{"compound": "Cu6Si", "space_group": "R-3m, no. 166", "method": "r²SCAN", "electric field gradient (EFG) Vzz at silicon nuclei [×10²¹ V/m²]": -0.29, "EFG asymmetry parameter η at the Si site": 0.00}
{"compound": "Ba2PtZn3Ge4", "space_group": "P-4m2, no. 115", "method": "r²SCAN", "electric field gradient (EFG) Vzz at barium nuclei [×10²¹ V/m²]": 1.86, "EFG asymmetry parameter η at the Ba site": 0.89, "magnitude of the Ba quadrupole coupling constant [MHz]": 10.6, "Ba NQR frequency ν_NQR (highest line) [MHz]": 5.96}